DFT results

With r²SCAN+rVV10, we obtain for C14H18ClN3O4 (space group P-1) an electron mass (along a) of 11 m_e. With DFT (r2SCAN), we obtain for Mg3RhCu2 (space group P4/mmm) an absorption of a small sphere in water (400 to 700 nm) of 22 μm²/μm³ and an absorption of a small sphere in water (700 to 1350 nm) of 2.9 μm²/μm³.